First-principles data

Q: What does r²SCAN give for Nb4CoPt3Al4 (space group Pm, #6) (uniaxial strain ε = -2.4% along [010])?
A: The DOS within ~0.4 eV of EF is 0.541 states/eV per atom, the strain energy Es is 2.387 meV atom⁻¹ and the stress along the uniaxial loading direction (positive for tension) is -1.984 GPa.

Q: What does BEEF-vdW give for V3WSi2C6 (space group P3m1, #156) (constrained to the Nb3WSi2C6 lattice)?
A: The DOS within ~0.4 eV of EF is 0.647 states/eV per atom.